monoclinic AlCl2P2Sb (No. 10) by PBEsol => calculated band gap E_g 0.00 eV
rocksalt GeTe by PBEsol => calculated band gap E_g 0.18 eV; vs observed: GeTe (R3m): optical gap 0.8 eV (crystalline, approximate absorption edge, probably Burstein-shifted above the true gap)
tetragonal lead hafnium niobium oxide Pb2HfNbO6 (No. 99), at 10 GPa by PBE => calculated band gap E_g 0.00 eV
rhombohedral ordered AlAs0.5Sb0.5 (No. 160), -1% strain applied along the [11-20] axis by r2SCAN => calculated band gap E_g 0.85 eV